Computed values

| formula | symmetry | case | functional | remark | net spin within the atom's Voronoi cell [electrons] |
|---|---|---|---|---|---|
| cubic Y2O3 | Ia-3 | Si on Y's site, charge 0, spin 1/2, on the Y site with 6 O at a mean 2.28 Å, about C1 symmetry, nucleus: Y with 6 O at 2.22 to 2.75 Å, 3.9 Å from the atom with the most spin | PBEsol on HSE06 geometries | this charge is never the stable one | 0.191 |
| HfZrO4 | Pc | La on Hf's site next to Ti on Hf's site, polar orthorhombic phase, Hf and Zr in alternate (001) planes, charge 0, spin 1/2, about C1 symmetry, nucleus: Hf with 7 O at 2.09 to 2.19 Å, 2.13 Å from the atom with the most spin | DD-PBE0 on HSE06 geometries | a lower, rearranged state exists | -0.007 |